formula  space group  method  result
BaBr₆GeRb₂  P2₁/c  r2SCAN+rVV10  average volume of rubidium atoms by Bader partitioning 29.3 Å³; average volume of barium atoms by Bader partitioning 27.9 Å³; average volume of germanium atoms by Bader partitioning 17.6 Å³; average volume of bromine atoms by Bader partitioning 43.0 Å³
W2Rh3Zn  P4/mmm  r²SCAN  average volume of tungsten atoms by Bader partitioning 13.8 Å³; average volume of rhodium atoms by Bader partitioning 15.5 Å³; average volume of zinc atoms by Bader partitioning 11.0 Å³
GaZn₂Zr₂  Cmmm  r²SCAN  average volume of zirconium atoms by Bader partitioning 16.2 Å³; average volume of zinc atoms by Bader partitioning 17.0 Å³; average volume of gallium atoms by Bader partitioning 21.3 Å³
Br₃O₁₀Te₂Y₅  C2/m  r²SCAN  average volume of yttrium atoms by Bader partitioning 13.0 Å³; average volume of tellurium atoms by Bader partitioning 18.4 Å³; average volume of bromine atoms by Bader partitioning 35.0 Å³; average volume of oxygen atoms by Bader partitioning 14.2 Å³
C₃GaTi₂Zr₂  P6₃/mmc  r²SCAN  average volume of zirconium atoms by Bader partitioning 11.4 Å³; average volume of titanium atoms by Bader partitioning 9.9 Å³; average volume of gallium atoms by Bader partitioning 23.6 Å³; average volume of carbon atoms by Bader partitioning 14.1 Å³
sodium orthothioborate  C2/c  r²SCAN  average volume of sodium atoms by Bader partitioning 9.6 Å³; average volume of boron atoms by Bader partitioning 4.5 Å³; average volume of sulfur atoms by Bader partitioning 36.7 Å³
AgTe2S4  C2/m  r2SCAN+rVV10  average volume of silver atoms by Bader partitioning 23.8 Å³; average volume of tellurium atoms by Bader partitioning 22.5 Å³; average volume of sulfur atoms by Bader partitioning 28.0 Å³
DyIrGe2  Immm  r²SCAN  average volume of dysprosium atoms by Bader partitioning 16.3 Å³; average volume of iridium atoms by Bader partitioning 22.7 Å³; average volume of germanium atoms by Bader partitioning 18.2 Å³